| Crystal | Symmetry | Case | Theory | Remark | Result |
|---|---|---|---|---|---|
| Cd adatom on pristine freestanding monolayer h-BN | - | - | rev-vdW-DF2 on r²SCAN+rVV10 geometries | the same calculation in r2SCAN+rVV10 missed its lab check | binding energy at the most stable site, relative to the free atom (positive = bound) 0.13 eV; energy at the penetration transition state, referenced to the free atom 10.34 eV |
| Ta_5 supported on single-layer h-BN | - | unreacted with the surface | rev-vdW-DF2 | the same calculation in r2SCAN+rVV10 missed its lab check | energy of the heaped or upright form less the flat-lying form -1.12 eV |
| OH-terminated amorphous TiO2 (4.1 OH nm⁻²) | - | reaction O-[C4H12NSi]* + HfCl4 → O-HfCl3* + [C4H12NSi]Cl* at a full inhibitor layer of bis(dimethylamino)dimethylsilane (bound by SiMe2(NMe2)2 + H* → SiC4H12N* + C2H7N; 2.0 per nm²), 1.46 nm² cell | r²SCAN+rVV10 | not checked against measurements; one patch of a glass that a learned potential made | apparent barrier (transition state vs. separated reactants) -0.26 eV; activation energy Ea referenced to the adsorbed state 1.03 eV; adsorbed-product state energy with respect to the isolated reactants -0.82 eV |
| amorphous indium gallium zinc oxide with an atomic ratio of In:Ga:Zn = 5:1:3 | - | O atom (bonded to 3 In and 1 Zn; 3.59 Å from the defect) at an O vacancy (charge +2; the missing O was bonded to 3 In and 1 Zn; nearest metals In at 2.3 Å, In at 2.3 Å, Zn at 2.6 Å, In at 2.6 Å and In at 3.7 Å) | LAK on r²SCAN geometries | such values missed their lab check; a learned potential made the glass | ¹⁷O NMR quadrupolar coupling parameter C_Q -2.51 MHz |
| unmodified copper (111) | - | ordered monolayer of the phosphonic acid C8H19O3P (R-PO(OH)2 → RPO3* + H2, R = octyl), 4.55 molecules per nm², 1 per cell | optB88-vdW on rev-vdW-DF2 geometries | this kind of calculation missed its lab check; such changes were mostly too negative; noisy by about 0.05 eV | work function change upon coating -1.11 eV |
| Ba + Ba system (two neutral atoms in free space) | - | lowest electronic state found, the interaction energy over the bare nuclei's repulsion | scalar-relativistic r²SCAN | not checked against measurements | screening function of the repulsive pair potential at 1.4 Å 0.00288; screening function of the repulsive pair potential at 1.5 Å 0.00223; screening function of the repulsive pair potential at 1.6 Å 0.00171; screening function of the repulsive pair potential at 1.8 Å 0.000991; screening function of the repulsive pair potential at 2 Å 0.000559; screening function of the repulsive pair potential at 2.2 Å 0.000296 |
| wurtzite-structure Al0.83Sc0.17N with 12.5% of its cation sites occupied by La | - | stress-free, one quasi-random Al34Sc8La6N48 cell, single domain | PBEsol | the same calculation in r2SCAN+rVV10 missed its lab check | d33 17.8 pm/V; d31 -7.3 pm/V; d15 -6.9 pm/V; d33,f of a substrate-clamped film along the c axis 10.12 pm/V |
| a-InGaZnO4 (cooling rate 270 K/ps) | - | O atom (bonded to 2 In and 1 Ga; to 2 In, 1 Ga and 1 Zn without the defect; 3.22 Å from the defect) at an O vacancy holding one H (charge +1; as H on metal; the missing O was bonded to 1 In and 3 Zn; nearest metals Zn at 1.9 Å, Zn at 2.3 Å, In at 2.6 Å, Zn at 2.9 Å and Ga at 3.2 Å) | HSE06 on r²SCAN geometries | such values missed their lab check; a learned potential made the glass; includes a lasting rearrangement of the glass | ¹⁷O NMR quadrupolar coupling parameter C_Q 2.65 MHz |
| the gas-phase dissociation CClBr2⁺ → CClBr + Br⁺ | - | - | ωB97M-V//ωB97X-D3(BJ) | not checked against measurements | ΔE of dissociation at 0 K 6.04 eV |
| free-standing ZrO2 slab (parent phase: polar orthorhombic Pca21, orientation: (100), cation layers: 6) | - | polar axis c, 2×1 cell, bare | one-shot HSE06 on r²SCAN+rVV10 orbitals and geometries | not checked against measurements | surface energy γ (mean of both faces) 1.37 J m-2; energy measured from that of the bulk P21/c monoclinic structure 429.8 meV per cation; E(parent bulk) − E(monoclinic P21/c bulk) 62.4 meV per cation |
| dissociative electron attachment to gas-phase Sn(SiH3) giving Sn⁻ + SiH3 | - | - | PBE0-D3(BJ)//ωB97X-D3(BJ) | not checked against measurements | thermodynamic threshold energy at 0 K 0.92 eV |
| substitutional Nb on the Mo site with an adjacent H adatom in freestanding single-layer 2H-MoTe2 | - | - | rev-vdW-DF2 | the same atoms are lower as another defect; not checked against measurements | pair binding energy (neutral pair from neutral constituents, positive means attraction) 1.14 eV |
| dissociation of RuHCl⁻ into RuCl⁻ and H in the gas phase | - | - | ωB97M-V//ωB97X-D3(BJ) | not checked against measurements | ΔE of dissociation at 0 K 3.37 eV |
| bare Ru(0001) slab | - | reaction PhNMe2 → C8H10N* + H* (by C-H scission; PhNMe2 = N,N-dimethylaniline), 1.01 nm² cell | r²SCAN+rVV10 | not checked against measurements | adsorbed-product state energy with respect to the isolated reactants -3.85 eV |
| ScGe | Cmcm, No. 63 | - | r²SCAN with spin–orbit coupling | not checked against measurements | areal ballistic conductance for transport normal to the (001) plane 0.778 ×10¹⁵ S/m²; areal ballistic conductance for transport normal to the (100) plane 0.231 ×10¹⁵ S/m²; areal ballistic conductance for transport normal to the (010) plane 0.315 ×10¹⁵ S/m²; areal ballistic conductance for transport normal to the (110) plane 0.253 ×10¹⁵ S/m²; areal ballistic conductance for transport normal to the (101) plane 0.579 ×10¹⁵ S/m²; areal ballistic conductance for transport normal to the (011) plane 0.731 ×10¹⁵ S/m² |
| gaseous AlMe2(OCH2CF3)⁺ | - | doublet, rearranged, cation of: dimethyl(2,2,2-trifluoroethoxo)aluminium | ωB97X-D3(BJ) | - | zero-point energy correction 3.215 eV |
| the reaction Ta(NH2)Cl2* → Ta(NH2)Cl* + Cl* on N-terminated ε-TaN(10-11) | - | - | r²SCAN+rVV10//rev-vdW-DF2 | the same calculation in rev-vdW-DF2 missed its lab check | Ea from the adsorbed reactant 0.12 eV |
| surface reaction CH3CH_ads → CH2CH_ads + H_ads on TiN(100), N/Ti termination | - | - | harmonic transition-state theory on r²SCAN+rVV10//rev-vdW-DF2 | the same calculation in rev-vdW-DF2 missed its lab check on barriers | log10 of the forward rate constant in s⁻¹ at 200 °C 2.4; log10 of the forward rate constant in s⁻¹ at 300 °C 4.3; log10 of the forward rate constant in s⁻¹ at 400 °C 5.6; log10 of the reverse rate constant in s⁻¹ at 300 °C, per site at unit coverages 4.3 |
| S substituting for Ga in free-standing monolayer GaS | - | - | rev-vdW-DF2 | not checked against measurements | formation energy when neutral (from α-S and solid Ga) 3.06 eV; neutral defect formation energy (Ga-rich) 4.34 eV; neutral defect formation energy (S-rich) 1.78 eV |
| interstitial H near the a-Al2O3/a-InGaZn4O7 interface | - | 4.4 Å into the amorphous InGaZn4O7 from interface 2, bonded to 1 O at charge +1, bonded to 1 In + 1 Zn at charge -1, Fermi level at the VBM of amorphous InGaZn4O7, against H2 molecules | HSE06 | one site in one model; its depth differs with its charge; not checked against measurements | formation energy for a defect charge of -1 3.40 eV |
| pristine NiAl(110) | - | O atom (bonded to C, and to 2 Al of the surface) of intact adsorbed HCHO, coverage 1.08 per nm² | RPBE ΔSCF on r²SCAN+rVV10 geometries | its lab check passed, but had no case like this | O 1s BE (vs. EF, one-point calibration to experiment) 531.21 eV |
| Pt | Fm-3m, No. 225 | freestanding [110]-oriented nanowire, 0.46 nm in diameter,, 3 atoms per repeat | RPBE on rescaled PBEsol geometries | not checked against measurements | per-atom excess energy E_exc vs. bulk (0 K) 1.516 eV per atom; excess energy normalized by the nominal surface area at 0 K 1.77 J m-2 |
| In-Zn-O in the amorphous phase (In:Zn at. ratio 1:2) | - | Zn atom (bonded to 4 O at 1.95 to 2.05 Å), defect-free, quenched sample 1 | r²SCAN with semicore states | such values missed their lab check; a learned potential made the glass | nuclear quadrupole coupling constant C_Q of ⁶⁷Zn 19.4 MHz |
| ZrAl | Cmcm | randomly placed Zr atoms on Al sites, 6.2 per 100 lattice sites, or 12% of the Al sites, atoms at rest, averaged over directions | LDA + Kubo-Greenwood on PBEsol geometries | not checked against measurements | residual resistivity ρ0 131 μΩ-cm; ρ_res/c (c = defect concentration) 21 μΩ cm per % of sites |